{"formula": "gaseous SnCl3(OSiH3)", "case": "name: trichloro(siloxo)tin", "xc": "ωB97X-D3(BJ)", "central atom–ligand distance d(Sn–Cl) [angstrom]": 2.275, "R_Sn–O [angstrom]": 1.914, "θ_Cl-Sn-Cl [°]": 110, "Cl-Sn-O bond angle (min.) [°]": 108, "largest Cl–Sn–O bond angle [°]": 109}